Sr3Hf2S7 [I4/mmm] by DFT-PBEsol → effective mass of electrons 0.22 m0
CsTlCu2I4 [I222] by DD-RSH-CAM → computed minimum vertical band gap 4.863 eV